DFT results

With r²SCAN, we obtain for GaGe₂Os₂ [P4̄c2] a formation energy of 0.02 eV/atom.